First-principles data

PBEsol predicts that monoclinic Pb$_4$SnS$_5$ (space group #12) has a ρ$_{calc}$ of 7.279 g cm⁻³, a mean nearest-neighbour (NN) spacing of 2.913 angstrom, a lattice parameter a of 13.76 angstrom, a lattice parameter b of 4.151 angstrom, a lattice parameter c of 10.16 angstrom and an angle between the a and c axes of the conventional cell of 119.5 °. PBEsol predicts that monoclinic ordered K$_{0.5}$Li$_{0.5}$Ag$_3$Se$_2$ (space group #8) has a ρ$_{calc}$ of 6.221 g cm⁻³, a mean nearest-neighbour (NN) spacing of 2.677 angstrom, a lattice parameter a of 16.27 angstrom, a lattice parameter b of 4.195 angstrom, a lattice parameter c of 8.926 angstrom and an angle between the a and c axes of the conventional cell of 117.8 °. PBE predicts that monoclinic ZrSn$_2$GeSi$_2$N$_8$ (space group #6) has a ρ$_{calc}$ of 4.849 g cm⁻³, a mean nearest-neighbour (NN) spacing of 1.851 angstrom, a lattice parameter a of 8.136 angstrom, a lattice parameter b of 3.199 angstrom, a lattice parameter c of 8.357 angstrom and an angle between the a and c axes of the conventional cell of 116.3 °. PBE gives monoclinic SiGeCO$_6$ (space group #3) a ρ$_{calc}$ of 3.080 g cm⁻³, a mean nearest-neighbour (NN) spacing of 1.504 angstrom, a lattice parameter a of 4.858 angstrom, a lattice parameter b of 5.383 angstrom, a lattice parameter c of 4.874 angstrom and an angle between the a and c axes of the conventional cell of 118.0 °. PBE predicts that orthorhombic ordered PdPtCd$_4$Mg$_{1.5}$Zn$_{0.5}$ (space group #42) has a ρ$_{calc}$ of 9.157 g cm⁻³, a mean nearest-neighbour (NN) spacing of 2.844 angstrom, a lattice parameter a of 6.202 angstrom, a lattice parameter b of 9.350 angstrom, a lattice parameter c of 20.52 angstrom and an average bond length from Zn to its 12 closest atoms of 2.954 angstrom. PBE predicts that TaNbC2 (space group C2) has a ρ$_{calc}$ of 10.11 g cm⁻³, a mean nearest-neighbour (NN) spacing of 2.167 angstrom, a lattice parameter a of 10.99 angstrom, a lattice parameter b of 5.304 angstrom, a lattice parameter c of 6.022 angstrom and an angle between the a and c axes of the conventional cell of 123.2 °. rVV10 predicts that orthorhombic MgSnGe$_2$O$_4$ (space group #38) has a ρ$_{calc}$ of 4.402 g cm⁻³, a mean nearest-neighbour (NN) spacing of 2.040 angstrom, a lattice parameter a of 3.980 angstrom, a lattice parameter b of 7.191 angstrom, a lattice parameter c of 9.284 angstrom and an average bond length from Sn to its 4 closest atoms of 2.221 angstrom. r²SCAN predicts that monoclinic B$_{12}$P$_6$As$_3$Bi$_2$Sb (space group #6) has a ρ$_{calc}$ of 5.381 g cm⁻³, a mean nearest-neighbour (NN) spacing of 2.038 angstrom, a lattice parameter a of 5.901 angstrom, a lattice parameter b of 6.787 angstrom, a lattice parameter c of 8.320 angstrom and an angle between the a and c axes of the conventional cell of 90.50 °.